formula  space group  method  result
monoclinic Ti$_{2}$Nb$_{6}$Pt  C2/m, #12  r2SCAN  interband contribution to ε$_{2}$ at 3 eV 17; interband contribution to ε$_{2}$ at 5 eV 13
monoclinic Ca$_{5}$Pt$_{2}$Sn$_{5}$  C2/m, #12  r2SCAN  interband contribution to ε$_{2}$ at 3 eV 13; interband contribution to ε$_{2}$ at 5 eV 5.3
hexagonal YbHgSn  P6$_{3}$mc, #186  r2SCAN  interband contribution to ε$_{2}$ at 3 eV 16; interband contribution to ε$_{2}$ at 5 eV 5.5
orthorhombic ZrGe$_{2}$  Cmcm, #63  r2SCAN  interband contribution to ε$_{2}$ at 3 eV 22; interband contribution to ε$_{2}$ at 5 eV 14
Sr2CuAl7  P-4m2  r2SCAN  interband contribution to ε$_{2}$ at 3 eV 18; interband contribution to ε$_{2}$ at 5 eV 4.6
Gd2IrPb  P4/mmm  r2SCAN  interband contribution to ε$_{2}$ at 3 eV 14; interband contribution to ε$_{2}$ at 5 eV 9.1
CaAuGa  Pnma  r2SCAN  interband contribution to ε$_{2}$ at 0.5 eV 70; interband contribution to ε$_{2}$ at 0.75 eV 42; interband contribution to ε$_{2}$ at 1 eV 28; interband contribution to ε$_{2}$ at 1.25 eV 22; interband contribution to ε$_{2}$ at 1.5 eV 15; interband contribution to ε$_{2}$ at 2 eV 15
BaSi  Pnma  r2SCAN  interband contribution to ε$_{2}$ at 0.5 eV 8.6; interband contribution to ε$_{2}$ at 0.75 eV 13; interband contribution to ε$_{2}$ at 1 eV 15; interband contribution to ε$_{2}$ at 1.25 eV 11; interband contribution to ε$_{2}$ at 1.5 eV 12; interband contribution to ε$_{2}$ at 2 eV 9.4
monoclinic ScAuZn$_{11}$  C2/m, #12  r2SCAN  interband contribution to ε$_{2}$ at 3 eV 22; interband contribution to ε$_{2}$ at 5 eV 4.2
tetragonal Pd$_{3}$Cu  I4/mmm, #139  r2SCAN  interband contribution to ε$_{2}$ at 3 eV 10; interband contribution to ε$_{2}$ at 5 eV 5.4
orthorhombic Sr$_{3}$Pt$_{3}$Al  Cmcm, #63  r2SCAN  interband contribution to ε$_{2}$ at 0.5 eV 83; interband contribution to ε$_{2}$ at 0.75 eV 45; interband contribution to ε$_{2}$ at 1 eV 23; interband contribution to ε$_{2}$ at 1.25 eV 18; interband contribution to ε$_{2}$ at 1.5 eV 14; interband contribution to ε$_{2}$ at 2 eV 8.9
hexagonal HfRh$_{6}$Ge$_{4}$  P$\bar{6}$m2, #187  r2SCAN  interband contribution to ε$_{2}$ at 0.5 eV 37; interband contribution to ε$_{2}$ at 0.75 eV 44; interband contribution to ε$_{2}$ at 1 eV 37; interband contribution to ε$_{2}$ at 1.25 eV 30; interband contribution to ε$_{2}$ at 1.5 eV 23; interband contribution to ε$_{2}$ at 2 eV 22
tetragonal Fe$_{2}$RhAl$_{3}$  P4/mmm, #123  r2SCAN  interband contribution to ε$_{2}$ at 3 eV 11; interband contribution to ε$_{2}$ at 5 eV 8.3
orthorhombic Sr$_{6}$Au$_{5}$Sb  Immm, #71  r2SCAN  interband contribution to ε$_{2}$ at 3 eV 5.8; interband contribution to ε$_{2}$ at 5 eV 4.7
hexagonal HfIrAl  P$\bar{6}$2m, #189  r2SCAN  interband contribution to ε$_{2}$ at 0.5 eV 83; interband contribution to ε$_{2}$ at 0.75 eV 41; interband contribution to ε$_{2}$ at 1 eV 19; interband contribution to ε$_{2}$ at 1.25 eV 13; interband contribution to ε$_{2}$ at 1.5 eV 9.8; interband contribution to ε$_{2}$ at 2 eV 18
tetragonal PdAuZn  I4mm, #107  r2SCAN  interband contribution to ε$_{2}$ at 0.5 eV 86; interband contribution to ε$_{2}$ at 0.75 eV 49; interband contribution to ε$_{2}$ at 1 eV 31; interband contribution to ε$_{2}$ at 1.25 eV 20; interband contribution to ε$_{2}$ at 1.5 eV 13; interband contribution to ε$_{2}$ at 2 eV 8.1
monoclinic ZrAgAu$_{6}$  C2/m, #12  r2SCAN  interband contribution to ε$_{2}$ at 3 eV 17; interband contribution to ε$_{2}$ at 5 eV 7.2
cubic Fe$_{7}$Co  Im$\bar{3}$m, #229  r2SCAN  interband contribution to ε$_{2}$ at 0.5 eV 22; interband contribution to ε$_{2}$ at 0.75 eV 22; interband contribution to ε$_{2}$ at 1 eV 18; interband contribution to ε$_{2}$ at 1.25 eV 22; interband contribution to ε$_{2}$ at 1.5 eV 21; interband contribution to ε$_{2}$ at 2 eV 18
monoclinic SrAu  P2$_{1}$/m, #11  r2SCAN  interband contribution to ε$_{2}$ at 3 eV 6.0; interband contribution to ε$_{2}$ at 5 eV 4.4
hexagonal Ti$_{2}$Ta  P6/mmm, #191  r2SCAN  interband contribution to ε$_{2}$ at 3 eV 16; interband contribution to ε$_{2}$ at 5 eV 9.7
GeV4Se4S4  F-43m  r2SCAN  interband contribution to ε$_{2}$ at 0.5 eV 2.9; interband contribution to ε$_{2}$ at 0.75 eV 12; interband contribution to ε$_{2}$ at 1 eV 9.3; interband contribution to ε$_{2}$ at 1.25 eV 9.3; interband contribution to ε$_{2}$ at 1.5 eV 10; interband contribution to ε$_{2}$ at 2 eV 4.4
rhombohedral Li$_{8}$HgGa$_{2}$  R$\bar{3}$m, #166  r2SCAN  interband contribution to ε$_{2}$ at 0.5 eV 61; interband contribution to ε$_{2}$ at 0.75 eV 46; interband contribution to ε$_{2}$ at 1 eV 23; interband contribution to ε$_{2}$ at 1.25 eV 17; interband contribution to ε$_{2}$ at 1.5 eV 11; interband contribution to ε$_{2}$ at 2 eV 3.8
Ca2Ag3Ga  Cm  r2SCAN  interband contribution to ε$_{2}$ at 0.5 eV 85; interband contribution to ε$_{2}$ at 0.75 eV 61; interband contribution to ε$_{2}$ at 1 eV 37; interband contribution to ε$_{2}$ at 1.25 eV 30; interband contribution to ε$_{2}$ at 1.5 eV 21; interband contribution to ε$_{2}$ at 2 eV 15
tetragonal Ca$_{4}$Au$_{3}$Ge  I4/mmm, #139  r2SCAN  interband contribution to ε$_{2}$ at 3 eV 4.9; interband contribution to ε$_{2}$ at 5 eV 4.6